Calculated properties

wet-etch step in which aqueous H2O2 breaks the Al-O bond of the Al2O3 cluster model AlF2(H2O)-OAl(OH)2(H2O) while keeping its own O-O bond, 3 additional explicit water molecules, 1 M etchant, pathway in which the metal first binds the incoming group; ωB97M-V/C-PCM//B3LYP-D4 (remark: this method missed its lab check; the metal has fewer neighbors than in many solids, so may react far more easily than its film; the metal may hold too few waters; ωB97M-V's barriers on metals are below measured ones; forms with a further bridge, which can be much lower, were left out); log10 of the pseudo-first-order Eyring rate constant per bond in s⁻¹ at 25 °C and 1 mol/L etchant: 2.7
aqueous cleavage of the Ge-O bond of Ge(GeH3)2(OH)-OGeH3 (a cluster model of germanium's native oxide) by acid hydrolysis with H3O⁺, with 3 extra explicit water molecules and 1 M etchant, via an associative route; ωB97M-V/C-PCM//B3LYP-D4 (remark: this method missed its lab check; the change with temperature is unreliable); log10 of the pseudo-first-order Eyring rate constant per bond in s⁻¹ at 80 °C and 1 mol/L etchant: 4.4; log10 of the pseudo-first-order Eyring rate constant per bond in s⁻¹ at 160 °C and 1 mol/L etchant: 4.1
W-O bond breaking by H2O in the water-solvated WO2(OH)-OWO2OH cluster model of WO3, 3 extra explicit H2O, pure water, hydrolysis reaction; r2SCAN-D4/SMD//B3LYP-D4 (remark: this method missed its lab check; the change with temperature is unreliable; the metal has fewer neighbors than in many solids, so may react far more easily than its film; the metal may hold too few waters; ωB97M-V's barriers on metals are below measured ones; forms with a further bridge, which can be much lower, were left out); per-bond log10 TST rate (rate in s⁻¹) in water alone at T = 80 °C: 7.8; per-bond log10 TST rate (rate in s⁻¹) in water alone at T = 160 °C: 8.5
Si–N bond-breaking reaction with two HF in aqueous etching of SiCN, modeled by the Si(CH3)3-NHSiH3 cluster, 3 extra explicit H2O, [preassociated etchant] = 1 M, associative mechanism; ωB97M-V/C-PCM//B3LYP-D4 (remark: this method missed its lab check; the change with temperature is unreliable; ωB97M-V's Si-N barriers are far below those from measured etch rates); log10 of the reaction rate per bond in 1/s from the Eyring equation at 80 °C with the preassociated etchant complex at 1 M: 5.7
aqueous cleavage of the Si-O bond of Si(OH)-O at a bridgehead of the cage Si(OSiH2O)3SiH (a cluster model of SiO2) by water (helped by H3PO4), with 3 extra explicit water molecules and 1 M etchant, via an associative route; PBE0-D3(BJ)/SMD//B3LYP-D4 (remark: this method missed its lab check; the change with temperature is unreliable); log10 of the pseudo-first-order Eyring rate constant per bond in s⁻¹ at 80 °C and 1 mol/L etchant: -1.5; log10 of the pseudo-first-order Eyring rate constant per bond in s⁻¹ at 160 °C and 1 mol/L etchant: -1.2
HF2⁻ attack on SiH2(OH)-H in water leading to Si–H cleavage, with 3 extra explicit water molecules and 1 M etchant, via an associative route; DLPNO-CCSD(T)/CBS//B3LYP-D4 plus ωB97M-V/SMD solvation (remark: this method missed its lab check; the change with temperature is unreliable); log10 of the pseudo-first-order Eyring rate constant per bond in s⁻¹ at 80 °C and 1 mol/L etchant: 2.7
aqueous cleavage of the Ge-O bond of GeH2(GeH3)-OH (a cluster model of germanium) by F⁻, with 3 extra explicit water molecules and 1 M etchant, via an associative route; PBE0-D3(BJ)/SMD//B3LYP-D4 (remark: this method missed its lab check; rough, as its top isn't a saddle); log10 of the pseudo-first-order Eyring rate constant per bond in s⁻¹ at 25 °C and 1 mol/L etchant: -1.7
HF2⁻-induced splitting of Si(OH)F2-GeH3 (SiGe model cluster) at its Si–Ge bond under aqueous conditions, with 3 extra explicit water molecules and 1 M etchant, via an associative route; r2SCAN-D4/SMD//B3LYP-D4 (remark: this method missed its lab check; the change with temperature is unreliable; ωB97M-V's barriers for Ge and SiGe are far above those from measured etch rates); log10 of the pseudo-first-order Eyring rate constant per bond in s⁻¹ at 80 °C and 1 mol/L etchant: 7.1
aqueous H2O2 oxidation of Si–H in Si(SiH3)(OH)2-H with HF present, a cluster model of Si, nonconcerted oxidation, 3 additional explicit H₂O, 1 M preformed etchant complex; LC-ωPBE-D3(BJ)/SMD//B3LYP-D4 (remark: this method missed its lab check; the change with temperature is unreliable); log10 of the reaction rate per bond in 1/s from the Eyring equation at 80 °C with the preassociated etchant complex at 1 M: -8.2
NH3-promoted Si–O hydrolysis in water of Si(CH3)(OH)2-OSi(OH)3 (a cluster model of low-k organosilicate glass), with 3 extra explicit water molecules and 1 M etchant, via an associative route; ωB97M-V/C-PCM//B3LYP-D4 (remark: this method missed its lab check; the change with temperature is unreliable); log10 of the pseudo-first-order Eyring rate constant per bond in s⁻¹ at 80 °C and 1 mol/L etchant: -0.8
oxidation of the Ge-Ge bond of cluster-model germanium, Ge(GeH3)3-GeH3, by H2O2 with added F⁻ in water, 3 extra explicit H2O, preassociated etchant at 1 mol/L, concerted oxidation; r2SCAN-D4/SMD//B3LYP-D4 (remark: this method missed its lab check; the change with temperature is unreliable; ωB97M-V's barriers for Ge and SiGe are far above those from measured etch rates); log10 of the reaction rate per bond in 1/s from the Eyring equation at 80 °C with the preassociated etchant complex at 1 M: -6.7
HF2⁻-induced splitting of Ge(OH)3-OGe(OH)3 (GeO2 model cluster) at its Ge–O bond under aqueous conditions, A-type (associative) path, +1 explicit H2O, 1 M etchant; ωB97M-V/C-PCM//B3LYP-D4 (remark: this method missed its lab check; the change with temperature is unreliable; with so few waters the barrier may be far off); log10 of the pseudo-first-order Eyring rate constant per bond in s⁻¹ at 80 °C and 1 mol/L etchant: 9.6
the aqueous cleavage of the Si-H bond of SiH3-H by HF with H3O⁺, 3 further explicit waters, etchant at 1 mol/L, its parts already together, direct path with no adduct; DLPNO-CCSD(T)/CBS//B3LYP-D4 plus ωB97M-V/SMD solvation (remark: this method missed its lab check; the change with temperature is unreliable); log10 of the reaction rate per bond in 1/s from the Eyring equation at 80 °C with the preassociated etchant complex at 1 M: -3.8
aqueous-phase OH⁻ attack cleaving the Mo–N linkage of the MoO2(OH)-NHMoO2OH cluster representing an oxidized molybdenum nitride surface, hydrolysis reaction, 3 additional explicit waters, etchant concentration 1 mol/L; LC-ωPBE-D3(BJ)/SMD//B3LYP-D4 (remark: this method missed its lab check; the change with temperature is unreliable; the metal has fewer neighbors than in many solids, so may react far more easily than its film; the metal may hold too few waters; ωB97M-V's barriers on metals are below measured ones; forms with a further bridge, which can be much lower, were left out); log10 of the pseudo-first-order Eyring rate constant per bond in s⁻¹ at 80 °C and 1 mol/L etchant: 12.3
Si–Ge bond cleavage in Si(GeH3)(OH)2-GeH3 (a cluster model of SiGe) by F⁻ in aqueous solution, A-type (associative) path, +1 explicit H2O, 1 M etchant; PBE0-D3(BJ)/SMD//B3LYP-D4 (remark: this method missed its lab check; the change with temperature is unreliable; with so few waters the barrier may be far off; ωB97M-V's barriers for Ge and SiGe are far above those from measured etch rates); log10 of the pseudo-first-order Eyring rate constant per bond in s⁻¹ at 80 °C and 1 mol/L etchant: 8.4
wet-etch step in which HF and H3O⁺ in water jointly break the Si-N bond of the SiCN cluster model SiF3-N(CH3)2, 3 extra explicit H2O, [preassociated etchant] = 1 M, associative mechanism; LC-ωPBE-D3(BJ)/SMD//B3LYP-D4 (remark: this method missed its lab check; the change with temperature is unreliable; ωB97M-V's Si-N barriers are far below those from measured etch rates); log10 of the reaction rate per bond in 1/s from the Eyring equation at 80 °C with the preassociated etchant complex at 1 M: 2.1
the aqueous oxidation of the Si-H bond of SiH(GeH3)2-H (a cluster model of SiGe) by H2O2 with HF, 3 further explicit waters, etchant at 1 mol/L, its parts already together, multistep oxidation; PBE0-D3(BJ)/SMD//B3LYP-D4 (remark: this method missed its lab check; the change with temperature is unreliable); log10 of the reaction rate per bond in 1/s from the Eyring equation at 80 °C with the preassociated etchant complex at 1 M: -8.4
HF2⁻-induced splitting of Sn(OH)3-OSn(OH)3 (SnO2 model cluster) at its Sn–O bond under aqueous conditions, 6 additional explicit water molecules, 1 M etchant, pathway in which the metal first binds the incoming group; r2SCAN-D4/SMD//B3LYP-D4 (remark: this method missed its lab check; the change with temperature is unreliable; the metal has fewer neighbors than in many solids, so may react far more easily than its film; the metal may hold too few waters; ωB97M-V's barriers on metals are below measured ones; forms with a further bridge, which can be much lower, were left out); log10 of the pseudo-first-order Eyring rate constant per bond in s⁻¹ at 80 °C and 1 mol/L etchant: 5.0
aqueous-phase rupture of the Hf–N linkage in Hf(OH)3-NHHf(OH)3, a molecular model of surface-oxidised hafnium nitride, by water alone, 3 extra explicit H2O, pure water, hydrolysis reaction; ωB97M-V/C-PCM//B3LYP-D4 (remark: this method missed its lab check; the change with temperature is unreliable; the metal has fewer neighbors than in many solids, so may react far more easily than its film; the metal may hold too few waters; ωB97M-V's barriers on metals are below measured ones; forms with a further bridge, which can be much lower, were left out); per-bond log10 TST rate (rate in s⁻¹) in water alone at T = 80 °C: 0.2; per-bond log10 TST rate (rate in s⁻¹) in water alone at T = 160 °C: 2.2
aqueous cleavage of the In-O bond of In(OH)2(H2O)-OZn(OH)(H2O)2 (a cluster model of an oxide of In, Ga, Zn or Sn, such as IGZO or ITO) by HF, 3 additional explicit water molecules, 1 M etchant, pathway in which the metal first binds the incoming group; ωB97M-V/C-PCM//B3LYP-D4 (remark: this method missed its lab check; the change with temperature is unreliable; the metal has fewer neighbors than in many solids, so may react far more easily than its film; the metal may hold too few waters; ωB97M-V's barriers on metals are below measured ones; forms with a further bridge, which can be much lower, were left out); log10 of the pseudo-first-order Eyring rate constant per bond in s⁻¹ at 80 °C and 1 mol/L etchant: 8.8
aqueous oxidation of the Ge-Ge bond of GeH3-GeH3 (a cluster model of germanium) by H2O2 with F⁻, 3 extra explicit H2O, preassociated etchant at 1 mol/L, concerted oxidation; r2SCAN-D4/SMD//B3LYP-D4 (remark: this method missed its lab check; the change with temperature is unreliable; ωB97M-V's barriers for Ge and SiGe are far above those from measured etch rates); log10 of the reaction rate per bond in 1/s from the Eyring equation at 80 °C with the preassociated etchant complex at 1 M: -7.1
Si-Si scission by HF2⁻(aq) (Si model cluster: Si(SiH3)F2-SiH3), with 6 extra explicit water molecules and 1 M etchant, via an associative route; ωB97M-V/C-PCM//B3LYP-D4 (remark: this method missed its lab check; the change with temperature is unreliable; rough, as its top isn't a saddle; B3LYP-D4 and ωB97M-V disagree, so the saddle may be misplaced); log10 of the pseudo-first-order Eyring rate constant per bond in s⁻¹ at 80 °C and 1 mol/L etchant: 3.8
Si-N cleavage reaction in the SiN_x wet etch by aqueous HF (model cluster SiF3-N(SiH3)2), no further explicit solvent waters, etchant at 1 M, associative pathway; LC-ωPBE-D3(BJ)/SMD//B3LYP-D4 (remark: this method missed its lab check; the change with temperature is unreliable; ωB97M-V's Si-N barriers are far below those from measured etch rates); log10 of the pseudo-first-order Eyring rate constant per bond in s⁻¹ at 80 °C and 1 mol/L etchant: -2.0
Ti-O bond breaking by H2O in the water-solvated Ti(OH)3-OTi(OH)3 cluster model of TiO2, no further explicit solvent waters, etchant at 1 M, hydrolysis pathway; LC-ωPBE-D3(BJ)/SMD//B3LYP-D4 (remark: this method missed its lab check; the change with temperature is unreliable; the metal has fewer neighbors than in many solids, so may react far more easily than its film; the metal may hold too few waters; ωB97M-V's barriers on metals are below measured ones; forms with a further bridge, which can be much lower, were left out); per-bond log10 TST rate (rate in s⁻¹) in water alone at T = 80 °C: 4.8; per-bond log10 TST rate (rate in s⁻¹) in water alone at T = 160 °C: 5.4